Simulation summary

Ca3Y2Sb4 (C2221)
functional: r²SCAN
ΔH<sub>f</sub>: -1.29 eV atom⁻¹